compound	space group	system	method	remark	ω_max(Γ) [cm⁻¹]
LuMoO4I	C2/m	-	PET-MAD-S 1.6 (machine-learned potential)	without LO-TO splitting	919
ordered In0.8Al0.2P0.8As0.2	Imm2	under biaxial strain of +1.5% in the (010) plane	HSE06	without LO-TO splitting	393
HfAu4	I4/m	-	r²SCAN	without LO-TO splitting	137
ordered PbHf0.5Zr0.5O3	P1	pressure: 1.5 GPa	PET-OMat-S (machine-learned potential)	without LO-TO splitting	765